| Compound | Space group | System | Method | Remark | Enthalpy relative to the R-3 phase [meV per atom] |
|---|---|---|---|---|---|
| cubic O<sub>6</sub>SbSr<sub>2</sub>Ta | #225 | P = 6 GPa | DFT (LDA) | doubtful: it includes the strain energy of another functional's geometry | 123.5 |